Calculated properties

Crystal & Space group & System & Method & Remark & Result \\
\hline
HfO2 & Pca21, No. 29 & polar orthorhombic, axes b < c < a, shear on the (110) plane along [001], other stress components relaxed & r2SCAN & this method missed its lab check; the functionals may not fail in the same way & ideal shear strength (first maximum of the true stress) 7.24 GPa; normalized ideal shear strength τ_max/G 0.073 \\
InP & F-43m, No. 216 & ordered Si-for-In substitution (1 per 8 In sites), electrically neutral F-43m cell of In7SiP8, shear loading along [11-2] on (111), fully relaxed apart from the imposed shear & RPBE & not checked against measurements; earlier instabilities weren't tested & ideal shear strength (first maximum of the true stress) 3.39 GPa; engineering shear strain γ_m corresponding to the stress maximum 35 %; ideal shear strength change (τ_alloy − τ_host)/τ_host -23.0 % \\
ZrN & Fm-3m, No. 225 & under (110)[1-10] shear, all other stress components relaxed & RPBE & the same calculation in r2SCAN missed its lab check; in r2SCAN an instability sets in before the peak & ideal shear strength (first maximum of the true stress) 22.4 GPa \\
GaSb & F-43m, No. 216 & shear plane (111), shear direction [11-2], constant isotropic confining pressure 8 GPa, all other stresses relaxed, stress and strain zeroed after pressurization & RPBE & not checked against measurements & ideal shear strength (first maximum of the true stress) 2.66 GPa; engineering shear strain γ_m corresponding to the stress maximum 17.5 % \\